Cs2RbTiCl6 in No. 12
functional: r²SCAN+U+rVV10
mean Bader charge on cesium atoms: 0.89 e
mean Bader charge on rubidium atoms: 0.85 e
mean Bader charge on titanium atoms: 1.94 e
mean Bader charge on chlorine atoms: -0.76 e